Calculated properties

r2SCAN meta-GGA gives an O atom (of a hydroxyl; neighbours Zn at 1.90 Å (which has 4 O), In at 2.42 Å (5 O); H at 0.965 Å; 0.97 Å from the defect) at interstitial H (charge -1; as a hydroxyl; nearest metals Zn at 2.5 Å, In at 2.9 Å, Ga at 3.3 Å, Ga at 3.4 Å and Zn at 3.6 Å) in low-density amorphous InGaZnO4 (4.75 g/cm³) (remark: such values missed their lab check; a learned potential made the glass; it may ionize in a larger cell; metals trap two of the electrons, and in HSE06 such forms are almost never as stable as charge +1) a quadrupole coupling C_Q of ¹⁷O of -7.06 MHz and a field-gradient asymmetry η of 0.67.